DFT results

1. STe2Zn3 (space group Imm2): HSE06 theoretical band gap 1.98 eV
2. Mo3S4Te4W (space group P-6m2): LDA theoretical gap between filled and empty levels 0.000 eV